DFT results

## CeV3O9 (space group No. 11)
DFT (r2SCAN) results
calculated band gap: 0.1 eV

## Tl2HgCd3Te5 (space group No. 6)
DD-RSH-CAM with spin-orbit coupling results
calculated band gap: 1.1 eV

## Ba2ThZr4N8 (space group I4mm)
DFT (r2SCAN) results
calculated band gap: 0.0 eV

## Cs2Mn2InAsF6 (space group No. 20)
r²SCANh results
calculated band gap: 2.7 eV